First-principles data

Q: What does binary-encounter-Bethe (BEB) theory on G0W0 levels//ωB97X-D3(BJ) give for gaseous NbI (name: niobium monoiodide) (remark: not checked against measurements)?
A: The peak total electron-impact ionization cross section is 13.5 Å² and the electron energy at the peak of the ionization cross section is 51 eV.

Task: estimate the binary-encounter-Bethe (BEB) theory on G0W0 levels//ωB97X-D3(BJ) result for gaseous Al(OH)2 (name: dihydroxoaluminium) (remark: this method missed its lab check).
Answer: peak total electron-impact ionization cross section 7.04 Å²

Q: What does binary-encounter-Bethe (BEB) theory on G0W0 levels//ωB97X-D3(BJ) give for gaseous [ZnF2]2 (name: zinc difluoride dimer) (remark: this method missed its lab check)?
A: The peak total electron-impact ionization cross section is 10.2 Å².

Task: estimate the binary-encounter-Bethe (BEB) theory on G0W0 levels//ωB97X-D3(BJ) result for gaseous ZrCl4(AsH3) (name: (arsine)tetrachlorozirconium) (remark: not checked against measurements).
Answer: peak total electron-impact ionization cross section 23.1 Å² and electron energy at the peak of the ionization cross section 66 eV

Task: estimate the binary-encounter-Bethe (BEB) theory on G0W0 levels//ωB97X-D3(BJ) result for gaseous IrO2I2 (name: diiododioxoiridium) (remark: not checked against measurements).
Answer: peak total electron-impact ionization cross section 18.4 Å² and electron energy at the peak of the ionization cross section 70 eV

Q: What does binary-encounter-Bethe (BEB) theory on G0W0 levels//ωB97X-D3(BJ) give for gaseous Cu(NEtMe) (name: (ethylmethylamido)copper) (remark: not checked against measurements)?
A: The peak total electron-impact ionization cross section is 16.2 Å² and the electron energy at the peak of the ionization cross section is 82 eV.

Task: estimate the binary-encounter-Bethe (BEB) theory on Hartree-Fock orbitals with an ωB97M-V threshold result for gaseous GaMe3(OMe2) (name: (dimethyl ether)trimethylgallium) (remark: this method missed its lab check).
Answer: peak total electron-impact ionization cross section 19.5 Å²

Q: What does binary-encounter-Bethe (BEB) theory on G0W0 levels//ωB97X-D3(BJ) give for gaseous Ga(C5Me5)Me (name: methyl(pentamethylcyclopentadienyl)gallium) (remark: this method missed its lab check)?
A: The peak total electron-impact ionization cross section is 34.3 Å².